{"compound": "gaseous WO(OH)", "system": "name: hydroxooxotungsten", "method": "binary-encounter-Bethe (BEB) theory on Hartree-Fock orbitals with an ωB97M-V threshold", "remark": "not checked against measurements; Hartree-Fock's electronic state may differ from DFT's", "total ionization cross section at an incident electron energy of 10 eV [Å²]": 0.124, "total ionization cross section at an incident electron energy of 12 eV [Å²]": 0.440, "total ionization cross section at an incident electron energy of 15 eV [Å²]": 1.16, "total ionization cross section at an incident electron energy of 20 eV [Å²]": 2.83, "total ionization cross section at an incident electron energy of 30 eV [Å²]": 5.14, "total ionization cross section at an incident electron energy of 50 eV [Å²]": 7.07}
{"compound": "gaseous SiF2(NH3)", "system": "name: amminedifluorosilicon", "method": "binary-encounter-Bethe (BEB) theory on Hartree-Fock orbitals with an ωB97M-V threshold", "remark": "not checked against measurements", "total ionization cross section at an incident electron energy of 10 eV [Å²]": 0.248, "total ionization cross section at an incident electron energy of 12 eV [Å²]": 0.672, "total ionization cross section at an incident electron energy of 15 eV [Å²]": 1.20, "total ionization cross section at an incident electron energy of 20 eV [Å²]": 2.24, "total ionization cross section at an incident electron energy of 30 eV [Å²]": 4.55, "total ionization cross section at an incident electron energy of 50 eV [Å²]": 6.71}
{"compound": "gaseous LaCl2(NMe2)", "system": "name: dichloro(dimethylamido)lanthanum", "method": "binary-encounter-Bethe (BEB) theory on Hartree-Fock orbitals with an ωB97M-V threshold", "remark": "not checked against measurements; Hartree-Fock's electronic state may differ from DFT's", "total ionization cross section at an incident electron energy of 10 eV [Å²]": 0.296, "total ionization cross section at an incident electron energy of 12 eV [Å²]": 0.808, "total ionization cross section at an incident electron energy of 15 eV [Å²]": 3.30, "total ionization cross section at an incident electron energy of 20 eV [Å²]": 7.63, "total ionization cross section at an incident electron energy of 30 eV [Å²]": 13.3, "total ionization cross section at an incident electron energy of 50 eV [Å²]": 18.2}
{"compound": "gaseous GeH2(SiH3)", "system": "name: dihydrido(silyl)germanium", "method": "binary-encounter-Bethe (BEB) theory on Hartree-Fock orbitals with an ωB97M-V threshold", "remark": "not checked against measurements", "total ionization cross section at an incident electron energy of 10 eV [Å²]": 0.356, "total ionization cross section at an incident electron energy of 12 eV [Å²]": 0.821, "total ionization cross section at an incident electron energy of 15 eV [Å²]": 2.19, "total ionization cross section at an incident electron energy of 20 eV [Å²]": 4.50, "total ionization cross section at an incident electron energy of 30 eV [Å²]": 7.44, "total ionization cross section at an incident electron energy of 50 eV [Å²]": 9.03}
{"compound": "gaseous BMe(NH2)2", "system": "name: diamino(methyl)borane", "method": "binary-encounter-Bethe (BEB) theory on Hartree-Fock orbitals with an ωB97M-V threshold", "remark": "not checked against measurements", "total ionization cross section at an incident electron energy of 10 eV [Å²]": 0.0991, "total ionization cross section at an incident electron energy of 12 eV [Å²]": 0.373, "total ionization cross section at an incident electron energy of 15 eV [Å²]": 1.23, "total ionization cross section at an incident electron energy of 20 eV [Å²]": 3.24, "total ionization cross section at an incident electron energy of 30 eV [Å²]": 6.41, "total ionization cross section at an incident electron energy of 50 eV [Å²]": 9.18}
{"compound": "gaseous GaCl2(NEt2)", "system": "name: dichloro(diethylamido)gallium", "method": "binary-encounter-Bethe (BEB) theory on Hartree-Fock orbitals with an ωB97M-V threshold", "remark": "not checked against measurements", "total ionization cross section at an incident electron energy of 10 eV [Å²]": 0.218, "total ionization cross section at an incident electron energy of 12 eV [Å²]": 0.527, "total ionization cross section at an incident electron energy of 15 eV [Å²]": 2.20, "total ionization cross section at an incident electron energy of 20 eV [Å²]": 6.87, "total ionization cross section at an incident electron energy of 30 eV [Å²]": 13.7, "total ionization cross section at an incident electron energy of 50 eV [Å²]": 19.6}
{"compound": "gaseous NEt2", "system": "name: diethylaminyl radical", "method": "binary-encounter-Bethe (BEB) theory on Hartree-Fock orbitals with an ωB97M-V threshold", "remark": "not checked against measurements", "total ionization cross section at an incident electron energy of 10 eV [Å²]": 0.0598, "total ionization cross section at an incident electron energy of 12 eV [Å²]": 0.247, "total ionization cross section at an incident electron energy of 15 eV [Å²]": 1.08, "total ionization cross section at an incident electron energy of 20 eV [Å²]": 3.70, "total ionization cross section at an incident electron energy of 30 eV [Å²]": 7.90, "total ionization cross section at an incident electron energy of 50 eV [Å²]": 11.6}
{"compound": "gaseous AlMe2(SiCl3)", "system": "name: dimethyl(trichlorosilyl)aluminium", "method": "binary-encounter-Bethe (BEB) theory on Hartree-Fock orbitals with an ωB97M-V threshold", "remark": "not checked against measurements", "total ionization cross section at an incident electron energy of 10 eV [Å²]": 0.0998, "total ionization cross section at an incident electron energy of 12 eV [Å²]": 0.549, "total ionization cross section at an incident electron energy of 15 eV [Å²]": 2.42, "total ionization cross section at an incident electron energy of 20 eV [Å²]": 7.65, "total ionization cross section at an incident electron energy of 30 eV [Å²]": 14.5, "total ionization cross section at an incident electron energy of 50 eV [Å²]": 19.8}
{"compound": "gaseous RuF", "system": "name: ruthenium monofluoride", "method": "binary-encounter-Bethe (BEB) theory on Hartree-Fock orbitals with an ωB97M-V threshold", "remark": "not checked against measurements; its ionization threshold is unsure; Hartree-Fock's electronic state may differ from DFT's", "total ionization cross section at an incident electron energy of 10 eV [Å²]": 0.189, "total ionization cross section at an incident electron energy of 12 eV [Å²]": 0.589, "total ionization cross section at an incident electron energy of 15 eV [Å²]": 1.44, "total ionization cross section at an incident electron energy of 20 eV [Å²]": 2.94, "total ionization cross section at an incident electron energy of 30 eV [Å²]": 4.88, "total ionization cross section at an incident electron energy of 50 eV [Å²]": 6.50}